Calculated properties

- PtRh₂Ru (space group #166): DFT (r2SCAN) volume 14 Å3/atom
- MgCu8Zn2 (space group Immm): DFT (r2SCAN) volume 13 Å3/atom
- Br₄LaNa₂ (space group #74): r2SCAN+rVV10 volume 32 Å3/atom
- CuO₄Y₂ (space group #139): r2SCAN+U volume 12 Å3/atom
- KLa₅O₁₃V₂ (space group #12): DFT (r2SCAN) volume 16 Å3/atom
- AsHgP (space group #5): r2SCAN+rVV10 volume 23 Å3/atom
- CaI₄Yb (space group #12): r2SCAN+rVV10 volume 40 Å3/atom
- Ca₂Ga (space group #62): DFT (r2SCAN) volume 29 Å3/atom
- AlCOY (space group #186): DFT (r2SCAN) volume 13 Å3/atom
- AsCa₅Ga₂ (space group #140): DFT (r2SCAN) volume 28 Å3/atom
- CuBrCl (space group Cm): r2SCAN+rVV10 volume 23 Å3/atom
- Ce₂O₅Ra₂ (space group #55): r2SCAN+U volume 20 Å3/atom
- LiMgCl3 (space group C2/m): DFT (r2SCAN) volume 21 Å3/atom
- CuZnP2O7 (space group P-1): r2SCAN+U volume 11 Å3/atom
- Ca₃O₁₂Si₃W₂ (space group #230): r2SCAN+U volume 12 Å3/atom
- Au₂Mg₂SrZn₂ (space group #166): DFT (r2SCAN) volume 22 Å3/atom